DFT results

We ran GGA-PBEsol on a neutral V<sub>N</sub> center (next to 3 Nb, 2 Ta and 1 Ti) in Ti<sub>3</sub>Ta<sub>2</sub>Nb<sub>2</sub>N<sub>7</sub> (Cm) (42-atom supercell) and found that its density of states N(E) averaged over approximately E<sub>F</sub> ± 0.4 eV is 0.502 states/eV per atom.
When Ca<sub>2</sub>Cu<sub>2</sub>AsSb (P-6m2) is calculated with HSE (remark: doubtful), the theoretical band-gap energy is 0.3 eV.
We ran r²SCAN on a (010)-oriented HfNiGe surface (Pnma) (slab thickness = 7.7 Å) and found that its vacuum work function is 4.4 eV.
When a neutral N<sub>i</sub> center in NbRu<sub>5</sub>NiAl<sub>5</sub> (I-4m2) (24-atom supercell) is calculated with HSE, the density of states N(E) averaged over approximately E<sub>F</sub> ± 0.4 eV is 0.133 states/eV per atom.
When Ga<sub>7</sub>HgP<sub>4</sub>As<sub>4</sub> (P1) (pair in the far arrangement) is calculated with GGA-PBEsol (remark: doubtful: the cell, or its vacuum, may be too small for this result), the pair interaction energy E<sub>int</sub> (negative values indicate attraction) is -0.913 eV.
We ran r²SCAN on a neutral Nb<sub>Mo</sub> center (site 1 of 3) in NbMo<sub>11</sub>Al<sub>4</sub> (I-42m) (32-atom supercell) and found that its mean radial shift ⟨Δr⟩ of the defect's first neighbours (negative if inward) is 0.012 Å and its greatest distance moved by any host atom is 0.018 Å.
When Ag3Sn2Sb2 (P-1) is calculated with OFR2, the density of states N(E) averaged over approximately E<sub>F</sub> ± 0.4 eV is 0.409 states/eV per atom.
We ran vdW-DF-cx on TiAuCu<sub>2</sub> (Fm-3m) and found that its bulk modulus B is 171 GPa.